formula	functional	average DOS within approximately ±0.2 eV of the Fermi level [states/eV per atom]	mean magnitude of the group velocity on the Fermi surface [10⁵ m/s]	modulus of rigidity (Hill average) [GPa]	E_Hill [GPa]	single-crystal elastic constant C11 [GPa]	single-crystal elastic constant C12 [GPa]
1T-palladium diselenide	r2SCAN+D3(BJ)	0.378	5.370	24.02	63.93	147.5	58.85